Calculated properties

- LaLuNb2O8 (Cm): DFT-LDA mixing enthalpy with respect to Cmc21 LaNbO4 and Cmc21 LuNbO4 10.78 meV/atom